compound; symmetry; theory; (ρλ)_max (worst transport axis) [×10⁻¹⁶ Ω m²]
Ca2Pt3ZnGe4; P-4m2; r²SCAN; 21.7